Calculated properties

non-crystalline HfO2 with 6.7 surface OH groups per square nanometer, reaction HfCl4 → HfCl3* + Cl* at a full inhibitor layer of pinacolborane (bound by HBpin + H* → BC6H12O2* + H2; 3.3 per nm²), less one molecule per cell,, 1.19 nm² surface unit cell; HSE06-D3(BJ)//r2SCAN+rVV10 (remark: not checked against measurements; one patch of a glass that a learned potential made; the top may be a constrained point on the way into the layer); ΔE‡ relative to the separated reactants: -0.69 eV; TS energy on the inhibited surface relative to that on the uninhibited surface, each at its best site: 1.67 eV